- pyrite-type MgTe2: HSE06 calculated lowest direct bandgap 1.84 eV, calculated energy gap including spin-orbit interaction 1.73 eV, calculated minimum vertical band gap in the presence of SOC 1.73 eV
- PdAg5F8 (space group No. 82): r2SCAN calculated lowest direct bandgap 0.22 eV
- PbLi4GeO6 (space group No. 5): r2SCAN calculated lowest direct bandgap 3.06 eV, calculated energy gap including spin-orbit interaction 2.85 eV
- Ce3ONS2 (space group No. 12): HSE06 calculated lowest direct bandgap 1.68 eV